Relaxed structures from a DFT study of Si on Al's site next to interstitial N in AlN (P63mc)

They can include metastable forms, forms that only their symmetry keeps from distorting, and reference structures, such as a clean host or a free molecule. Many lattices were held, and may come from another functional. Learned potentials proposed many of the starting structures, and made any amorphous part.

A supercell with the defect (79 Al, 81 N and 1 Si atoms, charge +1, net moment 1 μB), relaxed in HSE06:
161
Lattice="-12.4285 0 0 6.2142 -5.3817 9.9579 -1.5536 13.4542 0" pbc="T T T"
Al -9.252 1.828 0.023
Al -6.251 1.795 0.004
Al -3.27 1.798 0.03
Al -10.799 4.547 0.015
Al -7.744 4.499 0.004
Al -1.551 4.458 0.023
Al -9.311 7.194 0
Al -6.213 7.162 0
Al -3.098 7.159 -0.001
Al -4.69 9.811 0.004
Al -3.193 12.399 0.025
Al -12.461 12.57 0.02
Al -9.335 12.555 0.003
N -1.177 1.128 0.166
Si -12.13 1.973 0.176
N -10.882 -0.871 1.907
N -7.769 -0.893 1.903
N -4.668 -0.902 1.899
N -1.574 -0.944 1.898
N -9.269 1.807 1.911
N -6.209 1.795 1.904
N -3.154 1.803 1.904
N 0.207 1.915 1.931
N -10.832 4.524 1.902
N -7.748 4.491 1.901
N -4.649 4.487 1.895
N -1.532 4.471 1.909
N -9.308 7.19 1.903
N -6.207 7.172 1.899
N -3.102 7.17 1.898
N 0.002 7.175 1.894
N -10.879 9.874 1.902
N -7.769 9.866 1.905
N -4.67 9.852 1.904
N -1.557 9.871 1.893
Al -1.511 0.922 2.297
Al -7.739 0.895 2.51
Al -4.671 0.885 2.51
Al -9.292 3.603 2.506
Al -6.2 3.589 2.494
Al -3.106 3.59 2.501
Al 0.052 3.674 2.549
Al -10.863 6.308 2.489
Al -7.755 6.282 2.487
Al -4.657 6.279 2.492
Al -1.552 6.282 2.489
Al -9.322 8.979 2.49
Al -6.218 8.961 2.492
Al -3.11 8.967 2.486
Al -0.009 8.97 2.477
Al -4.681 11.645 2.505
Al -10.876 11.668 2.485
Al -7.771 11.659 2.49
Al -1.557 11.659 2.496
Al -10.78 0.9 2.552
N -1.523 0.913 4.286
N -9.32 -1.782 4.383
N -6.213 -1.793 4.395
N -3.111 -1.793 4.399
N 0.006 -1.79 4.386
N -7.755 0.894 4.409
N -4.655 0.892 4.403
N 1.579 0.9 4.42
N -9.311 3.589 4.4
N -6.206 3.586 4.395
N -3.102 3.593 4.391
N 0.01 3.605 4.415
N -7.758 6.275 4.386
N -4.665 6.28 4.395
N -1.558 6.279 4.387
N 1.544 6.275 4.38
N -9.329 8.969 4.403
N -6.217 8.969 4.397
N -3.115 8.97 4.387
N -0.018 8.966 4.372
Al -1.548 -0.87 4.938
Al -3.078 1.787 4.941
Al -9.325 7.151 4.941
Al 1.523 9.875 4.937
Al -7.764 -0.901 4.988
Al -4.659 -0.898 4.987
Al 1.555 -0.898 4.988
Al -9.301 1.799 5.004
Al -6.202 1.795 4.99
Al 0.002 1.794 4.963
Al -7.756 4.484 4.984
Al -4.656 4.485 4.984
Al -1.555 4.49 4.989
Al 1.566 4.487 4.994
Al -6.214 7.177 4.985
Al -3.11 7.176 4.977
Al -0.007 7.175 4.973
Al -7.766 9.869 4.961
Al -4.662 9.868 4.98
Al -1.565 9.869 4.969
N 3.059 -3.582 6.826
N -9.34 7.13 6.828
N -6.234 -3.597 6.883
N -3.121 -3.585 6.888
N -0.021 -3.585 6.867
N -7.757 -0.916 6.903
N -4.663 -0.903 6.894
N -1.551 -0.886 6.853
N 1.557 -0.901 6.884
N -6.21 1.792 6.889
N -3.095 1.792 6.855
N 0.001 1.785 6.865
N 3.12 1.786 6.896
N -7.766 4.483 6.885
N -4.664 4.489 6.885
N -1.557 4.483 6.882
N 1.553 4.465 6.883
N -6.227 7.192 6.902
N -3.118 7.174 6.879
N -0.012 7.169 6.874
Al -9.372 8.939 7.264
Al -6.203 -1.81 7.46
Al -3.092 -1.784 7.458
Al -0.005 -1.791 7.455
Al 3.102 -1.808 7.458
Al -7.758 0.887 7.476
Al -4.648 0.905 7.454
Al -1.549 0.899 7.462
Al 1.555 0.895 7.463
Al -6.213 3.588 7.47
Al -3.109 3.585 7.46
Al -0.007 3.575 7.462
Al 3.109 3.582 7.474
Al -7.783 6.277 7.456
Al -4.669 6.283 7.472
Al -1.567 6.274 7.469
Al 1.53 6.254 7.457
Al -6.228 8.987 7.457
Al -3.116 8.967 7.458
Al -0.032 8.964 7.451
N 4.284 -4.713 9.108
N -1.57 -4.492 9.359
N 1.466 -4.504 9.353
N -4.67 -4.393 9.416
N -6.132 -1.834 9.417
N -3.081 -1.779 9.369
N 0.004 -1.796 9.363
N 3.12 -1.827 9.365
N -4.649 0.918 9.358
N -1.555 0.899 9.365
N 1.56 0.889 9.365
N 4.678 0.861 9.378
N -6.221 3.592 9.37
N -3.12 3.597 9.364
N -0.022 3.56 9.364
N 3.107 3.575 9.375
N 1.487 6.197 9.357
N -7.796 6.298 9.364
N -4.696 6.305 9.377
N -1.583 6.267 9.368
Al 1.557 -0.898 9.953
Al -6.211 1.796 9.955
Al -4.671 4.494 9.956
Al -1.562 4.477 9.956
Al 4.656 4.479 9.955
Al -0.034 7.155 9.954
